Calculated properties

Eu1 Lu1 N2 in P4/mmm by DFT (r2SCAN) => volume 14.6 Å³/atom
Fe4N3 in P-43m by DFT (r2SCAN) => volume 10.8 Å³/atom